With HSE06 hybrid DFT, we obtain for Sr3As8Te3 (No. 11) a calculated least direct gap of 1.11 eV and a calculated band gap with spin-orbit coupling of 0.92 eV.